First-principles data

Compound, Space group, Case, Theory, Remark, Result
quartz (silicon(IV) oxide), P3_221, "copper interstitial (Cu(i)), charge +1, atom: O with 2 Si at 1.66 to 1.67 Å and 1 Cu at 1.91 Å, 1.9 Å from the defect", r2SCAN ΔSCF, such values missed their lab check, O 1s core-level shift relative to the perfect crystal 1.83 eV; O 1s initial-state CLS vs. defect-free bulk 2.14 eV; core-hole screening component of the oxygen 1s XPS chemical shift vs. the defect-free crystal -0.31 eV
α-aluminum(III) oxide, -, "oxygen self-interstitial neighboring aluminum-site carbon (O(i)–C(Al)), charge 0, spin 1/2, about C1 symmetry, nucleus: O with 3 Al at 1.82 to 1.88 Å and 1 O at 1.84 Å, with the most spin", r2SCAN on HSE06 geometries, this charge is never the stable one, nuclear quadrupole coupling constant of ¹⁷O -7.20 MHz; integrated spin magnetization in the atom's Voronoi volume 0.555 electrons
β-Si3N4(0001) with 6.0 NH2 and 6.0 NH per nm², -, "band of the symmetric C-H stretch of CH3 bonded to C (mixed with the antisymmetric C-H stretch of CH3 bonded to O; 2 modes per cell) at the reacting site after the step N-H* + Hf(MeCp)2Me(OMe) → N-Hf(MeCp)2(OMe)* + CH4, 1.5 nm² cell", r2SCAN+rVV10, not checked against measurements; the product may have lower forms, "infrared intensity I⊥ (per cell, field perpendicular to the surface plane) 14 km/mol"
amorphous HfO2 with 6.7 F per nm², -, "surface Hf atom (bonded to F and 5 O, and to O of the adsorbate; 3.3 Å below the adsorbate-free surface's top heavy atom) beside reacted acetic acid (split into C2H3O2 (on Hf) and H (on O)), coverage 0.84 per nm²", r2SCAN on r2SCAN+rVV10 geometries, "one small patch, and a learned potential made the glass; the surface is metastable, as it has a lower form; other products may be lower", "Bader effective charge of hafnium in the ground state 2.68 e; QTAIM charge of Hf in the presence of the core hole, including the hole's charge 2.83 e"
"NiSi(010) surface step CH2OH(ad) → HCHO(ad) + H(ad) (Ni/Si-terminated, cell edges b < a < c)", -, -, rev-vdW-DF2, this method missed its lab check, Ea from the adsorbed reactant 0.35 eV
In4AsP3, P-43m, "Ge on P's site, an ordered alloy", DD-RSH-CAM, not converged with the cell's size; this method missed its lab check, trap level Et − Ev (0/-) 0.23 eV; trap depth Ec − Et (0/-) 0.94 eV
niobium disilicide (NbSi2), P6_222, silicon-site boron (BSi), RPBE, not checked against measurements, "E_f − E_f,min for B sites, Nb-rich limit bounded by zero native defect formation energy 0.00 eV; E_f − E_f,min for B sites, Si-rich limit bounded by zero native defect formation energy 1.53 eV; formation energy relative to the most stable B site, at the midpoint of the chemical potential range 0.48 eV"
the gas-phase reaction HfI4 + H2O → HfI3(OH) + HI, -, -, transition-state theory on CCSD(T)//PBE0-D3(BJ), not checked against measurements; the barrier from the reactants' complex may be much higher, "lg(k′/s⁻¹) at 200 °C and 100 Pa coreactant partial pressure, pseudo-first-order 0.6; lg(k′/s⁻¹) at 300 °C and 100 Pa coreactant partial pressure, pseudo-first-order 1.1; lg(k′/s⁻¹) at 400 °C and 100 Pa coreactant partial pressure, pseudo-first-order 1.5"
amorphous-phase InGaZnO4, -, "Ga atom (with a share of the trapped electrons; neighbours O at 1.85, 1.88 and 1.89 Å; nearest metal Zn at 2.48 Å; 1.71 Å from the defect) at an O vacancy (charge 0; the missing O was bonded to 1 Ga and 2 Zn; nearest metals Zn at 1.6 Å, Ga at 1.7 Å, Zn at 1.8 Å, Zn at 2.7 Å and Zn at 3.3 Å)", LAK ΔSCF on r2SCAN geometries, not checked against measurements; a learned potential made the glass, Ga 2p core-level shift (CLS) from the mean Ga binding energy in the pristine film -0.43 eV
gas-phase reaction WO2Cl2 + SiH3N(CH3)2 → WO2(N(CH3)2)Cl + SiH3Cl, -, -, transition-state theory with Eckart tunneling on r2SCAN-D4//ωB97X-D3(BJ), not checked against measurements, "log10 k at 100 °C (high-pressure limit, k in cm³ molecule⁻¹ s⁻¹) -18.3; log10 k at 200 °C (high-pressure limit, k in cm³ molecule⁻¹ s⁻¹) -17.8; log10 k at 300 °C (high-pressure limit, k in cm³ molecule⁻¹ s⁻¹) -17.5; log10 k at 400 °C (high-pressure limit, k in cm³ molecule⁻¹ s⁻¹) -17.2"
amorphous-phase In2O3, -, "O atom (neighbours In at 2.10 Å (which has 6 O), In at 2.12 Å (6 O), In at 2.17 Å (6 O), In at 2.21 Å (5 O)), quenched sample no. 1, free of defects", LAK ΔSCF on r2SCAN geometries, not checked against measurements; a learned potential made the glass, O 1s core-level shift (CLS) from the mean O binding energy in the pristine film 0.50 eV
CpH adsorbed on Al-terminated RuAl(100), -, -, r2SCAN+rVV10//rev-vdW-DF2, the same calculation in rev-vdW-DF2 missed its lab check on binding energies, "adsorption Gibbs free energy ΔG_ads(T, p) at T = 200 °C and p = 10 Pa, harmonic approximation -0.08 eV; adsorption Gibbs free energy ΔG_ads(T, p) at T = 300 °C and p = 10 Pa, harmonic approximation 0.20 eV; adsorption Gibbs free energy ΔG_ads(T, p) at T = 400 °C and p = 10 Pa, harmonic approximation 0.48 eV"
wurtzite zinc monoxide, P6_3mc, "oxygen-site nitrogen neighboring oxygen-site nitrogen (NO–NO), spin-1/2 center with charge +1 and roughly C1 symmetry", r2SCAN on HSE06 geometries, this charge is never the stable one, total net spin on nitrogen atoms 0.76 electrons; total net spin on oxygen atoms 0.09 electrons; total net spin on zinc atoms 0.16 electrons
interstitial C atom close to the interface between SiO2 and 4H-SiC(11-20), -, "0.8 Å into the amorphous SiO2 from interface 1, bonded to 1 C + 1 O at charge +2, bonded to 1 C + 1 O + 1 Si at charge 0", HSE06, one site in one model; a metastable level; this method missed its lab check, ε_vert(+2 → +1) − E_VBM of 4H-SiC 2.91 eV; E_relax after vertical transition (+2 → +1) 0.93 eV; ε_vert(+1 → +2) − E_VBM of 4H-SiC 0.07 eV; E_relax after vertical transition (+1 → +2) 1.91 eV; ΔQ = (Σ mi ΔR_i²)^½ between charge states +2 and +1 2.0 amu^½ Å
CHCHCHCHC adsorbed on Si-terminated PtSi(011) (axes b < a < c), -, -, RPBE//rev-vdW-DF2, the same calculation in rev-vdW-DF2 missed its lab check; the surface itself rearranges, formation energy with CH4(g) and H2(g) as reference states 7.06 eV
elemental silicon (Si), Fd-3m, "C_Si at the 90° Shockley partial, Burgers vector 1/6⟨112⟩, line along ⟨110⟩, glide plane (111), core structure: glide set, with the single-period reconstruction, one defect per 15.4 Å of line", r²SCAN, this method missed its lab check, "defect–dislocation interaction energy, attraction counted as positive, Fermi energy 0.08 eV above the valence band edge 0.94 eV; defect–dislocation interaction energy, attraction counted as positive, Fermi energy 0.59 eV above the valence band edge 0.94 eV"